Computed values

AlClI* on Al/Rh-terminated RhAl(110); optB88-vdW//rev-vdW-DF2 (remark: the same calculation in rev-vdW-DF2 missed its lab check; a pose with a barely broken bond is lower; some starts fell apart, so it may be short-lived); E_form using solid Al and HCl, HI and H2 gases as references: -4.17 eV
chlorine substituting for oxygen in amorphous indium gallium zinc oxide (In:Ga:Zn = 10:1:1), at an O site originally bonded to Ga at 1.84 Å, In at 2.04 Å, In at 2.14 Å, Fermi level at the conduction band minimum, against ½Cl2 and ½O2; HISS (remark: a learned potential made the glass; not checked against measurements; one site in one model; includes a lasting rearrangement of the glass); E_f (q = +1): 1.96 eV
CH3C(CH)N adsorbed on Co/Si-terminated CoSi(100); optB88-vdW//rev-vdW-DF2 (remark: the same calculation in rev-vdW-DF2 missed its lab check); reaction energy to form it from the gases CH4, NH3 and H2: 2.82 eV
interstitial O in amorphous In-Zn oxide (In:Zn = 2:1), at a site where it rests at charge 0 as a peroxide ion, with O bonded to In at 2.21 Å, In at 2.27 Å, In at 2.27 Å, and O bonded to In at 2.09 Å, In at 2.36 Å, In at 2.64 Å, Fermi level at the conduction band minimum, against ½O2; r2SCAN (remark: a learned potential made the glass; not checked against measurements, and a related check on crystals missed; one site in one model); E_f (q = 0): 0.81 eV; E_f (q = -2): -0.51 eV
SiH3 adsorbed on Rh(111) precovered with 6.0 Cl per nm², 1.01 nm² cell; rev-vdW-DF2 (remark: this method missed its lab check on clean surfaces; a bond is so stretched that an adsorbate may be little more than its pieces; an adsorbed state may be short-lived); formation energy referenced to gas-phase SiH4 and H2: -1.74 eV
NH2N/Cu(111); r²SCAN+rVV10//rev-vdW-DF2 (remark: the same calculation in rev-vdW-DF2 missed its lab check); formation energy referenced to gas-phase NH3 and H2: 2.22 eV
CH3C(C)NCHCHN* on Al/Ni-terminated NiAl(110); rev-vdW-DF2 (remark: this method missed its lab check); reaction energy to form it from the gases CH4, NH3 and H2: 6.15 eV
HCO surface species on an MoSi2(112) slab (tetragonal, Si-terminated); rev-vdW-DF2 (remark: this method missed its lab check); reaction energy to form it from the gases CH4, H2O and H2: 1.30 eV
TaBr2 adsorbed on N-terminated ε-TaN(10-11); RPBE//rev-vdW-DF2 (remark: the same calculation in rev-vdW-DF2 missed its lab check); formation energy, ΔE_form, using solid Ta, HBr gas and H2 gas as references: -2.89 eV
Ti(CH3CH(CH3)O)(CH3C(CH3)O) adsorbed on Al-terminated γ-TiAl(110); r²SCAN+rVV10//rev-vdW-DF2 (remark: the same calculation in rev-vdW-DF2 missed its lab check; the energy of spin polarization is rev-vdW-DF2's; the slab's lower magnetic state isn't used); E_form using solid Ti and CH4, H2O and H2 gases as references: 1.49 eV
SiO2/4H-SiC(1-100) interface with one nearby Si atom replaced by C, 2.8 Å into the 4H-SiC from interface 1, at a site bonded to 4 C, Fermi level at the VBM of 4H-SiC, against graphite and Si; HISS (remark: one site in one model; not converged with the cell's size; not checked against measurements); E_f (q = -2): 12.21 eV
RuO adsorbed on Ru/Si-terminated CsCl-type RuSi(110); optB88-vdW//rev-vdW-DF2 (remark: the same calculation in rev-vdW-DF2 missed its lab check); formation energy, ΔE_form, using solid Ru, H2O gas and H2 gas as references: 1.73 eV
SiH2I on the Si-terminated (110) surface of Mo5Si3; optB88-vdW//rev-vdW-DF2 (remark: the same calculation in rev-vdW-DF2 missed its lab check); reaction energy to form it from the gases SiH4, HI and H2: -2.27 eV
cyclo[CH(O)CHCHCHCH] adsorbed on Mo(321); rev-vdW-DF2 (remark: this method missed its lab check); reaction energy to form it from the gases H2O, CH4 and H2: 3.15 eV
CCHCH2CC adsorbed on Ru(0001); rev-vdW-DF2 (remark: this method missed its lab check); formation energy referenced to gas-phase CH4 and H2: 4.66 eV
oxygen vacancy (V_O) close to the interface between amorphous Hf0.5Zr0.5O2 and amorphous SiO2, 2.7 Å into the amorphous Hf0.5Zr0.5O2 from interface 1, at a site bonded to 2 Hf + 1 Zr, Fermi level at the VBM of amorphous Hf0.5Zr0.5O2, against O2 molecules; HISS (remark: one site in one model; includes a wider rearrangement of the stack; not converged with the cell's size; not checked against measurements); E_f (q = +1): 1.90 eV
interstitial H near the interface of Si3N4 on the polar faces of Al0.25Ga0.75N, 5.8 Å into the Al0.25Ga0.75N from interface 2, the N face, (000-1), of Al0.25Ga0.75N against Si3N4, bonded to 1 N at charge +1, bonded to 3 Al at charge -1, Fermi level at the VBM of Al0.25Ga0.75N, against H2 molecules; HISS (remark: one site in one model; not checked against measurements); E_f (q = +1): -2.26 eV
single H trapped at an O vacancy in amorphous In–Ga–O with an In:Ga cation ratio of 1:2, mean over sites, Fermi level at the conduction band minimum, against ½O2 and ½H2; HSE06 (remark: a learned potential made the glass; not checked against measurements); E_f (q = +1): 3.43 eV
c-CCCH2CHCCCHCH on IrAl(110) with mixed Al/Ir termination; RPBE//rev-vdW-DF2 (remark: the same calculation in rev-vdW-DF2 missed its lab check); formation energy referenced to gas-phase CH4 and H2: 12.11 eV
Ni(CH2CHCH2) adsorbed on Ni/Si-terminated NiSi(111) precovered with 13.0 Si per nm², 1.16 nm² cell; rev-vdW-DF2 (remark: this method missed its lab check on clean surfaces); formation energy, ΔE_form, using solid Ni, CH4 gas and H2 gas as references: 1.81 eV; change in adsorbate binding energy from the clean surface (positive = weakened, negative = strengthened): 0.54 eV
interstitial Cl in amorphous Ga-Zn-O with an Ga/Zn atomic ratio of 1/5, at a site where it rests at charge -1 as a chloride ion, with Cl bonded to Zn at 2.33 Å, Zn at 2.46 Å, Zn at 2.58 Å, Fermi level at the conduction band minimum, against ½Cl2; HSE06 (remark: a learned potential made the glass; not checked against measurements; one site in one model; includes a lasting rearrangement of the glass); E_f (q = -1): -1.10 eV
(N2)_i in low-density a-InGaZnO4 (ρ = 5.24 g cm⁻³), at a site beside a void where it rests at charge 0 as an N2 molecule, with N bonded to no metal, and N bonded to no metal, Fermi level at the conduction band minimum, against N2 gas; HSE06 (remark: a learned potential made the glass; not checked against measurements; without dispersion; one site in one model); E_f (q = 0): 0.00 eV
P atom adsorbed on the Co(0001) surface; rev-vdW-DF2 (remark: this method missed its lab check); formation energy referenced to gas-phase PH3 and H2: -1.53 eV
Al(C2H5)3Br* on Al/Sc-terminated Al3Sc(111); r²SCAN+rVV10//rev-vdW-DF2 (remark: the same calculation in rev-vdW-DF2 missed its lab check); E_form using solid Al and HBr, CH4 and H2 gases as references: 1.97 eV
CH adsorbed on Ir(111) precovered with 7.8 CH per nm², 1.03 nm² cell; RPBE//rev-vdW-DF2 (remark: the same calculation in rev-vdW-DF2 missed its lab check on clean surfaces); formation energy referenced to gas-phase CH4 and H2: 1.52 eV; change in adsorbate binding energy from the clean surface (positive = weakened, negative = strengthened): 0.70 eV
substitutional N on the O site in amorphous In-Ga-O (In:Ga = 2:1), at an O site originally bonded to Ga at 1.85 Å, In at 2.07 Å, In at 2.11 Å, Fermi level at the conduction band minimum, against ½N2 and ½O2; HSE06 (remark: a learned potential made the glass; not checked against measurements, and a related check on crystals missed; one site in one model; may include the glass's own relaxation); E_f (q = +1): 5.90 eV; E_f (q = -1): 4.21 eV
single H trapped at an O vacancy in amorphous Ga–Zn–O with an Ga:Zn cation ratio of 2:1, mean over 12 sites with 2 Ga + 1 Zn around the site, Fermi level at the conduction band minimum, against ½O2 and ½H2; HSE06 (remark: a learned potential made the glass; not checked against measurements; some of its traps are shallow in r2SCAN, and may ionise in a larger cell); E_f (q = -1): 4.23 eV
fluorine substituting for oxygen in amorphous indium gallium zinc oxide (In:Ga:Zn = 3:1:2), at an O site originally bonded to In at 2.07 Å, In at 2.13 Å, In at 2.15 Å, Fermi level at the conduction band minimum, against ½F2 and ½O2; r2SCAN (remark: a learned potential made the glass; not checked against measurements; one site in one model; the ion has left its site, so it's more like an interstitial near a neutral vacancy); E_f (q = -1): 0.23 eV
interstitial O in amorphous In-Ga-O with an In/Ga atomic ratio of 3/1, at a site where it rests at charge 0 as a peroxide ion, with O bonded to In at 2.23 Å, In at 2.24 Å, and O bonded to In at 2.07 Å, In at 2.17 Å, Fermi level at the conduction band minimum, against ½O2; r2SCAN (remark: a learned potential made the glass; not checked against measurements, and a related check on crystals missed; a single hole may be bound too weakly; one site in one model); E_f (q = -1): 0.63 eV
SiH3SiH adsorbed on Si-terminated Mo3Si(110); r²SCAN+rVV10//rev-vdW-DF2 (remark: the same calculation in rev-vdW-DF2 missed its lab check; an adsorbate has partly split); formation energy referenced to gas-phase SiH4 and H2: -1.81 eV
Co(CH3N(CH2)CH2CH2N(CH3)CH3) adsorbed on Al/Co-terminated CoAl(110); rev-vdW-DF2 (remark: this method missed its lab check); E_form using solid Co and CH4, NH3 and H2 gases as references: 5.22 eV
interstitial H near the a-Al2O3/a-InGa3Zn2O8 interface, 1.9 Å into the amorphous Al2O3 from interface 1, bonded to 1 O at charge +1, bonded to 1 Ga at charge -1, Fermi level at the VBM of amorphous InGa3Zn2O8, against H2 molecules; r2SCAN (remark: one site in one model; the H stays a proton, with its electrons on the stack's own atoms; not checked against measurements); E_f (q = 0): 0.91 eV